DFT results

* monoclinic ZrO₂, substitutional Cl on the O site neighboring substitutional Al on the Zr site, charge +1, spin 1/2, on the O site with 3 Zr at a mean 2.09 Å, about C1 symmetry, nucleus: Zr with 7 O at 2.01 to 2.41 Å, 2.17 Å from the atom with the most spin: r2SCAN on HSE06 geometries (remark: this charge is never the stable one; the isotropic part lacks core polarization; in a test radical the isotropic part was over 25% off the all-electron value) anisotropic component (A∥ − A_iso)/2 of the ⁹¹Zr hyperfine tensor -0.32 MHz
* GaSb (F-43m), in shear on (111) along [11-2], other stresses relaxed: DFT-r2SCAN ε⊥ (normal to the slip plane) at shear strain γ = 1.4% 0.0 %, ε⊥ (normal to the slip plane) at shear strain γ = 3.5% 0.0 %, ε⊥ (normal to the slip plane) at shear strain γ = 7% 0.1 %, ε⊥ (normal to the slip plane) at shear strain γ = 10.5% 0.2 %, ε⊥ (normal to the slip plane) at shear strain γ = 14% 0.2 %, ε⊥ (normal to the slip plane) at shear strain γ = 17.5% 0.3 %
* gas-phase oxidative addition of H₂O to IrCl₃ to form IrH(OH)Cl₃: PBE0-D3(BJ)//ωB97X-D3(BJ) (remark: the same calculation in ωB97M-V missed its lab check on activation energies; strong spin-orbit coupling is left out) ΔH‡(298 K) relative to separated reactants on the triplet surface 46.8 kJ/mol
* alpha-Al₂O₃ (R-3c), substitutional Zn on the Al site neighboring substitutional Ge on the Al site, charge -1, spin 1/2, about C3 symmetry, nucleus: Ge with 6 O at 1.99 to 2.07 Å, part of the defect and with the most spin: r2SCAN on HSE06 geometries (remark: this charge is never the stable one) e²qQ/h of ⁷³Ge 11.6 MHz, site spin magnetisation (Voronoi-cell integration) 0.408 electrons
* macedonite (PbTiO₃), substitutional Ir on the Pb site, at the chemical-potential limit giving the lowest formation energy, Δμ(Ir) = 0 eV, Δμ(Pb) = -1.27 eV (elemental references): r2SCAN with HSE06 band edges (remark: not checked against measurements) defect formation energy at the valence band maximum (q = +3) 0.49 eV, defect formation energy at the valence band maximum (q = +2) 0.85 eV, defect formation energy at the valence band maximum (q = +1) 1.53 eV, defect formation energy at the valence band maximum (q = 0) 2.53 eV, defect formation energy at the valence band maximum (q = -1) 3.81 eV, defect formation energy at mid-gap 2.28 eV
* hydroxylated α-cristobalite SiO₂(101) (single silanols, 4.9 OH/nm²), band of the Si-O stretch of OH bonded to Hf and Si (one mode per cell) at the reacting site after the step O-H* + HfCp(NMe2)3 → O-Hf(NMe2)3* + CpH, cell area 1.6 nm²: r2SCAN+rVV10 (remark: such values missed their lab check in r2SCAN+rVV10; the product may have lower forms) ν̃_harm 871 cm^-1, ω_harm (D in place of H) 869 cm^-1
* GaN, N self-interstitial neighboring substitutional Si on the Ga site, charge state +1, Cs symmetry: RPBE at r2SCAN's lattice length of the defect's N-N bond 1.353 Å, shortest Si–N bond length at the defect 1.705 Å
* regular silicon–oxygen bond near the interface of HfO₂/SiO₂ on Si₀.₇₅Ge₀.₂₅(001) strained to silicon, 0.5 Å into the amorphous SiO2 from interface 1, the upper (001) face of Si0.75Ge0.25 against SiO2, total charge 0, reaction: Si-O + HCl → Si-Cl + H-O: RPBE (remark: one path at one site in one model; not checked against measurements) energy of the initial state with respect to the neutral site plus free HCl 1.31 eV, apparent activation energy relative to the separated neutral site and gas-phase HCl 2.00 eV, relative energy of the final state (zero: separated neutral site and HCl gas molecule) 1.60 eV